Calculated properties

K2H7P3O9 (space group P-1), holes by r2SCAN + SOC (remark: The holes are so heavy that they may hop rather than move in bands, which the calculation assumes) => thermoelectric power (TEP) at 600 K with doping of 1e+18 per cubic centimetre 815 uV/K, thermoelectric power (TEP) at 600 K with doping of 1e+19 per cubic centimetre 617 uV/K, thermoelectric power (TEP) at 600 K with doping of 1e+20 per cubic centimetre 418 uV/K, thermoelectric power (TEP) at 600 K with doping of 1e+21 per cubic centimetre 218 uV/K